First-principles data

* RbNaMgO2 (001) in C2/c, 4.6 Å film: SevenNet-l3i5 (machine-learned potential) surface energy 0.56 J/m²
* Ti3Mo (110) in Imma, 4.5 Å film: PET-OMAD-S (machine-learned potential) surface energy 1.91 J/m²